According to BEEF-vdW, Si7C5Ge2 [R3m] (remark: doubtful: it includes the strain energy of another functional's geometry) has an energy of formation of 0.08 eV/atom.
At the PBEsol level, KAsTe3 [Immm] shows an energy of formation of -0.20 eV/atom.
According to PBEsol, WSbS5 [C2/c] has an energy of formation of -0.16 eV/atom.
At the optB88-vdW level, CaPdSi2Ge [I4mm] shows an energy of formation of -0.43 eV/atom.
At the PET-OMat-S (machine-learned potential) level, V4CrCo3 [P4/mmm] shows an energy of formation of -0.10 eV/atom.
At the optB88-vdW level, TiSnTaS6 [P3m1] (remark: doubtful: it includes the strain energy of another functional's geometry) shows an energy of formation of -1.09 eV/atom.
At the BEEF-vdW level, Mn2Cu3 [I4/mmm] (remark: not the ground state; doubtful: it includes the strain energy of another functional's geometry) shows an energy of formation of 0.11 eV/atom.
At the PBEsol level, BaSrPt2Pb6 [Amm2] shows an energy of formation of -0.42 eV/atom.
At the r2SCAN level, Ta4Re3 [I4/mmm] shows an energy of formation of -0.48 eV/atom.
At the SG4 level, In4GeBi2Te [I-42m] shows an energy of formation of 0.04 eV/atom.
According to r2SCAN, MgPd4Cu4 [I4/mmm] has an energy of formation of -0.23 eV/atom.
At the LDA level, YSiO [R-3m] shows an energy of formation of -2.43 eV/atom.
According to TM, Zr7PtSi8 [Cm] (remark: doubtful: it includes the strain energy of another functional's geometry) has an energy of formation of -0.92 eV/atom.
According to rev-vdW-DF2, CuPtI6 [C2/m] has an energy of formation of -0.43 eV/atom.
At the HSE06 level, Ti2GaC [R3m] (remark: doubtful: it includes the strain energy of another functional's geometry) shows an energy of formation of -0.87 eV/atom.
At the r2SCAN level, Co4VGe [Pmc2_1] (remark: doubtful: it includes the strain energy of another functional's geometry) shows an energy of formation of -0.04 eV/atom.
According to PET-OMat-S (machine-learned potential), AuAgCu2In2 [P3m1] has an energy of formation of 0.01 eV/atom.
At the r2SCAN level, Ni4Cu2InGa [I4/mmm] shows an energy of formation of -0.14 eV/atom.
According to MACE-MPA-0 (machine-learned potential), Ti5WMn4 [P4/mmm] has an energy of formation of -0.20 eV/atom.
At the BEEF-vdW level, HfZrNbN2 [R3m] (remark: doubtful: it includes the strain energy of another functional's geometry) shows an energy of formation of -1.27 eV/atom.
According to PBEsol, Rh4Zn3Bi [I4/mmm] has an energy of formation of -0.29 eV/atom.
According to SevenNet-l3i5 (machine-learned potential), Ga2HfO5 [Cmcm] has an energy of formation of -2.42 eV/atom.
According to PBEsol, K2GeCl6 [I4/m] has an energy of formation of -1.45 eV/atom.
As measured, SbOCl (P21/c) has a formation enthalpy of -1.29 eV/atom (298.15 K). At the r2SCAN level, SbOCl [P4/nmm] shows an energy of formation of -1.26 eV/atom.